Calculated properties

Formula	Space group	System	Method	Remark	Result	measured
potassium sodium chloride (K$_4$NaCl$_5$)	Immm	neutral V$_{\mathrm{K}}$ (site 2 of 2), 30-atom supercell, referenced to the pure elements	PBEsol	-	formation energy 5.3 eV	-
Zr-Al compound Zr$_2$Al	I4/mcm	-	PET-MAD-S 1.6 (machine-learned potential)	-	formation energy -0.4 eV per atom	-
BiSbSeTe$_2$	R3m	ultrathin sheet, 3-layer	revPBE+D3(BJ)	-	cleavage energy 0.7 J/m²	-
NbMoSe4	Pmma	Fe substituting for Nb, 25% Fe	rVV10	-	lattice constant a 12.91 Å; lattice constant b 3.396 Å; lattice constant c 5.920 Å; mean distance from the doped site to its 6 nearest neighbours 2.491 Å; change in volume per atom -1.952 %	-
GeSi$_2$N$_4$	Cc	-	HSE06@PBE	-	calculated band gap 5.0 eV	-
Th	Fm-3m	-	LDA	-	density of states within about 0.4 eV of the Fermi level 1.411 states/eV per atom	-
molybdenite (molybdenum disulphide)	P6$_3$/mmc	neutral V$_{\mathrm{Mo}}$, 24-site supercell, μ_S at the S-rich limit	PBE+D3(BJ)	-	formation energy 3.9 eV	-
Rh-Cu-Al compound RhCuAl$_2$	P4/mmm	(110) slab, 6.3 Å thick film	LDA	doubtful: it includes the strain energy of another functional's geometry	surface energy 1.9 J/m²	-
strontium zirconium titanium oxide (Sr$_2$ZrTiO$_6$)	I4/m	neutral Zr$_{\mathrm{Sr}}$, 40-atom simulation cell	PBE0	-	calculated widest gap near the Fermi level 3.252 eV; calculated gap between filled and empty levels 1.829 eV; net spin moment of the cell 2 μB; largest spin moment on one atom 0.651 μB	-
cobalt tungsten phosphide (CoWP)	Pnma	-	PBEsol	-	formation energy -0.6 eV per atom	-
FeCoB	Ima2	-	r2SCAN	doubtful: it includes the strain energy of another functional's geometry	formation energy -0.2 eV per atom	-
SnGe3Te4	R3m	-	PBE	doubtful: it includes the strain energy of another functional's geometry	formation energy -0.1 eV per atom	-
indium copper oxide (InCu$_3$O$_2$)	R$\bar{3}$m	Pb$_{\mathrm{Cu}}$, 16.7% Pb doping	PBEsol	-	lattice constant a 5.894 Å; lattice constant c 9.620 Å; mean distance from the doped site to its 2 nearest neighbours 2.760 Å; change in volume per atom 4.625 %	-
zinc-blende GaN	F-43m	(110) surface, 9.7 Å film	PBE	-	ionization potential 5.8 eV	GaN (P63mc): ionisation energy = 7.5 eV (p-type; sum of electron affinity and band gap)
In$_4$Ga$_2$TeSe$_5$	Cm	-	r2SCAN+D3(BJ)	-	formation energy -0.6 eV per atom	-
Cd-In compound Cd$_3$In	Immm	(010) slab, 11.1 Å thick film	PBEsol	-	surface energy 0.3 J/m²	-